DFT results

| crystal | case | functional | remark | infrared intensity (per cell, field normal to the surface) [km/mol] |
|---|---|---|---|---|
| Q³ α-cristobalite SiO₂(101) surface (4.9 SiOH nm⁻²) | band of the C-H stretch of CH bonded to two C and Ru (4 modes per cell) at the reacting site before the step O-Ru(EtCp)* + N2H4 → O-Ru(NHNH2)* + EtCpH (earlier: Ru(EtCp)(dmpd) binds at O-H and loses dmpd as Hdmpd; dmpd = 2,4-dimethylpentadienyl), computational cell 1.6 nm² in area | r2SCAN+rVV10 | not checked against measurements | 3.0 |